First-principles data

Compound	System	Functional	Remark	Reaction energy of the ligand's uptake [eV]
six-coordinate site of α-AlF3(01-12)	reaction Al(HCOO)2* + F* + HCOOH(g) → Al(HCOO)3* + HF(g) at a top Al atom (originally bonded to 6 F), 1.92 nm² cell	RPBE//r2SCAN+rVV10	not checked against measurements; a state may be metastable	0.88
F-terminated m-ZrO2(-111) (18.0 F nm⁻²)	reaction Zr* + F* + Hhfac(g) → Zr(hfac)* + HF(g) at a top Zr atom (originally bonded to 6 F; already out on the surface, 6.4 Å from its lattice site), in a rebuilt form of the surface, 1.33 nm² cell	HSE06-D3(BJ)//r2SCAN+rVV10	not checked against measurements; the surface has many rebuilt forms, and lower ones may exist; the surface is metastable, as it has a lower form	-0.35